DFT results

At the optB88-vdW//rev-vdW-DF2 level, CH3NCH* → CH2NCH* + H* on Pt(111) (remark: not checked against measurements) shows a reaction energy at infinite separation of the adsorbed species of 0.37 eV.